compound, symmetry, case, theory, result
orthorhombic Br₃Rb₂Tl, Immm, -, DFT-PBEsol, mass density 4.440 g/cm^3; average nearest-neighbor distance 3.341 angstrom; a 4.772 angstrom; b 6.734 angstrom; lattice constant c 14.31 angstrom; mean Rb-site bond distance (CN = 6) 3.393 angstrom
rhombohedral BaGe₂Ni, R-3m, -, DFT-PBEsol, formation energy per atom -0.53 eV per atom
orthorhombic CoPd₂, Cmcm, spin spiral with a rotation angle of 90°, DFT-PBEsol, calculated energy band gap 0.00 eV
rhombohedral AuCl₃Mg, R-3, -, PET-OMAD-S (machine-learned potential), mean atomic volume 24.1 Å³/atom
monoclinic C₃LuN₆Sc, Cm, -, mBJ, absorption edge at α = 10 μm⁻¹ 3.937 eV; R(589 nm) 14.48 %; 589 nm refractive index 2.228; Im(ñ) at 589 nm 0.000; 193 nm refractive index 2.107; Im(ñ) at 193 nm 0.990
orthorhombic Ag₂Au₃Pd₄, Immm, -, DFT (LDA), D(E) averaged from about 0.2 eV below to about 0.2 eV above EF 0.528 states/eV per atom
tetragonal NbRu₂Ti₃, P4/mmm, -, DFT-HSE06, frequency of the lowest Γ-point optical mode (negative values denote imaginary frequencies) 120.5 cm^-1
Rb2LiCrH6, P-3m1, -, MACE-MPA-0 (machine-learned potential), elastic stiffness coefficient c44 2.91 GPa; Poisson's ratio (Hill) 0.289; polycrystalline P-wave velocity 3.314 km s⁻¹; isotropic aggregate VS 1.805 km s⁻¹; Debye temperature from elastic wave velocities 241.9 K
tetragonal PSiSn₂Te₂, P-4m2, with the lattice vectors of Ti₂SiPTe₂, HSEsol, D(E) averaged from about 0.2 eV below to about 0.2 eV above EF 0.385 states/eV per atom
TaSbRh6, P4/mmm, -1.2% uniaxial strain along [110], DFT-HSE06, calculated energy band gap 0.00 eV
3R-tantalum carbosulfide, -, -, HSE06+D3(BJ), D(E) averaged from about 0.2 eV below to about 0.2 eV above EF 0.233 states/eV per atom
monoclinic HfPtSe₈Zr₂, C2/m, -, PET-OMat-S+D3(BJ) (machine-learned potential), mean atomic volume 23.4 Å³/atom
tetragonal CaS₄Sr₃, P4/mmm, -, DFT-PBEsol, calculated energy band gap 2.29 eV
tetragonal magnesium orthogermanate, I-42d, "+3% equibiaxial strain in (001), other strain components zero", DFT-r2SCAN, "E(ε) − E(0) 14.17 meV/atom; average in-plane normal stress (+ tensile, − compressive) 6.557 GPa"
monoclinic CF₂OS, P2₁/c, biaxially strained by -1.5% in the (010) plane, r2SCAN+D3(BJ), "E(ε) − E(0) 0.516 meV/atom; average in-plane normal stress (+ tensile, − compressive) -0.381 GPa"
orthorhombic Ge₃Mg₆Si, Immm, -, WC, D(E) averaged from about 0.4 eV below to about 0.4 eV above EF 0.299 states/eV per atom